Calculated properties

[a mean-field microkinetic model on rev-vdW-DF2 (worse than guessing on published processes)] thermal ALD of Ir on Ir(100) from Ir(C2H4)2Cp, then CH3OH, doses: 10 Pa for 2 s then 100 Pa for 10 s, with 5 s purges (remark: this model missed its lab check; the model has no sink for the precursor's carbon, so any that stays limits growth; no growth of Ir, with solid C favoured; that may be false, as this functional puts deposition too far uphill): net growth per cycle of iridium at a deposition temperature of 100 °C = 0.00 atoms/nm², net growth per cycle of iridium at a deposition temperature of 200 °C = 0.00 atoms/nm², net growth per cycle of iridium at a deposition temperature of 300 °C = 0.00 atoms/nm², net growth per cycle of iridium at a deposition temperature of 400 °C = 0.00 atoms/nm²